Calculated properties

| crystal | system | functional | remark | segregation energy at the most stable site, relative to a substitutional site in bulk Cu (negative = favorable segregation) [eV] |
|---|---|---|---|---|
| palladium at the Σ3 (112)[1-10] symmetric tilt grain boundary in fcc copper | Γ = 1/0.63 atoms/nm² | RPBE | the same calculation in r2SCAN missed its lab check | -0.10 |